Calculated properties

1. clean NiAl(110) surface after uptake of 17.3 Br atoms/nm², reaction HBr(g) → Br(surface) + 1/2 H2(g), 0.92 nm² slab cell: r2SCAN+rVV10 (remark: this method missed its lab check; a rebuilt layer, which a real surface needn't reach) mean reaction energy (from zero up to this coverage) -0.90 eV
2. platinum (111) surface, bare before adsorption, with 5.0 × 10¹⁴ Br atoms/cm² adsorbed, reaction Br(g) → Br(surface), 0.80 nm² slab cell: RPBE//r2SCAN+rVV10 (remark: r2SCAN+rVV10 missed its lab check; r2SCAN+rVV10's magnetism here may be an artefact) mean reaction energy (from zero up to this coverage) -1.95 eV
3. hydroxylated anatase TiO2(001), with 4.7 terminal OH per nm², after adsorbing 3.1 HF per nm², reaction HF(g) → HF(surface, split or whole), 1.28 nm² cell: r2SCAN+rVV10 (remark: not checked against measurements) mean reaction energy (from zero up to this coverage) -1.30 eV, mean reaction energy (from 1.6 per nm² up to this coverage) -1.30 eV
4. copper (110) surface, bare before adsorption, with 16.7 × 10¹⁴ S atoms/cm² adsorbed, reaction H2S(g) → S(surface) + H2(g), 0.72 nm² slab cell: r2SCAN+rVV10 (remark: this method missed its lab check; a rebuilt layer, which a real surface needn't reach) mean reaction energy (from zero up to this coverage) -0.92 eV
5. initially bare monoclinic HfO2(-111), after adsorbing 3.1 HCl per nm², reaction HCl(g) → HCl(surface, split or whole), 1.31 nm² cell: r2SCAN+rVV10 (remark: not checked against measurements; a rebuilt layer, which a real surface needn't reach) mean reaction energy (from zero up to this coverage) -2.00 eV, mean reaction energy (from 1.5 per nm² up to this coverage) -1.80 eV
6. hydroxylated MgO(111) (13.1 bridging OH/nm²) after OH → Cl exchange at 13.1 sites per nm², reaction OH(surface) + HCl(g) → Cl(surface) + H2O(g), 0.92 nm² slab cell: RPBE//r2SCAN+rVV10 (remark: not checked against measurements; a rebuilt layer, which a real surface needn't reach) mean reaction energy (from zero up to this coverage) 0.14 eV, mean reaction energy (from 9.8 per nm² up to this coverage) -0.07 eV
7. initially bare InP(110), after adsorbing 12.2 H per nm², reaction 1/2 H2(g) → H(surface), 1.47 nm² cell: RPA@PBEsol//r2SCAN+rVV10 (remark: r2SCAN+rVV10 missed its lab check on metals; a rebuilt layer, which a real surface needn't reach) mean reaction energy (from zero up to this coverage) 0.04 eV
8. initially pristine α-MoO₃(010) after substitution of 2 F for each of 3.1 O atoms per nm², reaction O(surface) + 2 HF(g) → 2 F(surface) + H2O(g), 1.29 nm² slab cell: r2SCAN+rVV10 (remark: not checked against measurements; a rebuilt layer, which a real surface needn't reach; the slab may be too thin) mean reaction energy (from zero up to this coverage) -0.41 eV, mean reaction energy (from 1.5 per nm² up to this coverage) -0.51 eV
9. β-Si₃N₄(0001) carrying NH₂ at 6.0 per nm² and NH at 6.0 per nm², with 6.0 NH₂ per nm² converted to Cl, reaction NH2(surface) + 1/2 Cl2(g) → Cl(surface) + 1/2 N2(g) + H2(g), 1.50 nm² slab cell: HSE06//r2SCAN+rVV10 (remark: not checked against measurements) mean reaction energy (from zero up to this coverage) -0.21 eV
10. initially bare Al(111), after adsorbing 10.9 I per nm², reaction HI(g) → I(surface) + 1/2 H2(g), 0.83 nm² cell: r2SCAN+rVV10 (remark: this method missed its lab check; a rebuilt layer, which a real surface needn't reach) mean reaction energy (from zero up to this coverage) -1.18 eV
11. initially pristine α-Al₂O₃(0001) after substitution of 2 Br for each of 5.1 O atoms per nm², reaction O(surface) + 2 HBr(g) → 2 Br(surface) + H2O(g), 1.37 nm² slab cell: RPBE//r2SCAN+rVV10 (remark: not checked against measurements; a rebuilt layer, which a real surface needn't reach) mean reaction energy (from zero up to this coverage) -0.53 eV, mean reaction energy (from 2.9 per nm² up to this coverage) 0.83 eV
12. silver (100) surface, bare before adsorption, with 9.0 × 10¹⁴ Br atoms/cm² adsorbed, reaction 1/2 Br2(g) → Br(surface), 1.33 nm² slab cell: r2SCAN+rVV10 (remark: this method missed its lab check; a rebuilt layer, which a real surface needn't reach) mean reaction energy (from zero up to this coverage) -1.59 eV, mean reaction energy (from 6.0 per nm² up to this coverage) -0.68 eV
13. Si(110), with one H on each top Si atom, after replacing 9.6 H per nm² by F, reaction H(surface) + 1/2 F2(g) → F(surface) + 1/2 H2(g), 1.25 nm² cell: rev-vdW-DF2//r2SCAN+rVV10 (remark: r2SCAN+rVV10 missed its lab check on metals) mean reaction energy (from zero up to this coverage) -3.62 eV
14. hydroxylated monoclinic ZrO₂(-111), with 4.5 bridging OH per nm², after replacing 3.0 OH per nm² by Br, reaction OH(surface) + 1/2 Br2(g) → Br(surface) + 1/2 O2(g) + 1/2 H2(g), 1.33 nm² slab cell: r2SCAN+rVV10 (remark: not checked against measurements) mean reaction energy (from zero up to this coverage) 1.41 eV
15. initially bare diamond(100), with symmetric dimers (2×1), after adsorbing 7.9 O per nm², reaction 1/2 O2(g) → O(surface), 1.01 nm² cell: r2SCAN+rVV10 (remark: this method missed its lab check on metals; a rebuilt layer, which a real surface needn't reach; r2SCAN+rVV10's magnetism here may be an artefact) mean reaction energy (from zero up to this coverage) -2.87 eV, mean reaction energy (from 4.0 per nm² up to this coverage) -2.83 eV
16. iridium (111) surface, bare before adsorption, with 11.8 × 10¹⁴ N atoms/cm² adsorbed, reaction 1/2 N2(g) → N(surface), 0.76 nm² slab cell: r2SCAN+rVV10 (remark: this method missed its lab check) mean reaction energy (from zero up to this coverage) 0.46 eV, mean reaction energy (from 7.9 per nm² up to this coverage) 1.18 eV
17. tungsten (110) surface, bare before adsorption, with 28.3 × 10¹⁴ F atoms/cm² adsorbed, reaction HF(g) → F(surface) + 1/2 H2(g), 0.85 nm² slab cell: rev-vdW-DF2//r2SCAN+rVV10 (remark: r2SCAN+rVV10 missed its lab check; a rebuilt layer, which a real surface needn't reach) mean reaction energy (from zero up to this coverage) -0.80 eV
18. initially clean Ge(100)-p(2×2) with buckled dimers after adsorption of 6.3 O atoms per nm², reaction 1/2 O2(g) → O(surface), 1.28 nm² slab cell: RPBE//r2SCAN+rVV10 (remark: r2SCAN+rVV10 missed its lab check on metals; a rebuilt layer, which a real surface needn't reach) mean reaction energy (from zero up to this coverage) -2.37 eV, mean reaction energy (from 3.1 per nm² up to this coverage) -2.49 eV
19. α-cristobalite SiO2(101) with 4.9 single silanols per nm², after adsorbing 0.6 HF per nm², reaction HF(g) → HF(surface, split or whole), 1.63 nm² cell: r2SCAN+rVV10 (remark: not checked against measurements) mean reaction energy (from zero up to this coverage) -1.04 eV
20. rearranged form of bare C54-TiSi2(001), after adsorbing 23.0 H per nm², reaction H(g) → H(surface), 1.57 nm² slab cell: rev-vdW-DF2//r2SCAN+rVV10 (remark: not checked against measurements; a rebuilt layer, which a real surface needn't reach) mean reaction energy (from zero up to this coverage) -2.54 eV
21. initially clean wurtzite ZnO(10-10) surface after adsorption of 1.5 H atoms per nm², reaction 1/2 H2(g) → H(surface), 1.34 nm² slab cell: RPBE//r2SCAN+rVV10 (remark: not checked against measurements) mean reaction energy (from zero up to this coverage) -0.20 eV
22. (111) surface of cubic bixbyite In₂O₃, initially clean, following adsorption of 6.8 HF nm⁻², reaction HF(g) → HF(surface, split or whole), 1.78 nm² slab cell: r2SCAN+rVV10 (remark: not checked against measurements; a rebuilt layer, which a real surface needn't reach) mean reaction energy (from zero up to this coverage) -1.57 eV, mean reaction energy (from 5.1 per nm² up to this coverage) -1.44 eV
23. Si₀.₅Ge₀.₅(100)-(2×1) with one H per dimer atom, after I substitution of 1.6 H per nm², reaction H(surface) + 1/2 I2(g) → I(surface) + 1/2 H2(g), 1.23 nm² slab cell: HSE06//r2SCAN+rVV10 (remark: r2SCAN+rVV10 missed its lab check on metals; one random arrangement of the alloy) mean reaction energy (from zero up to this coverage) -0.86 eV
24. ruthenium (0001) surface, bare before adsorption, with 4.0 × 10¹⁴ Br atoms/cm² adsorbed, reaction Br(g) → Br(surface), 0.76 nm² slab cell: rev-vdW-DF2//r2SCAN+rVV10 (remark: r2SCAN+rVV10 missed its lab check) mean reaction energy (from zero up to this coverage) -3.73 eV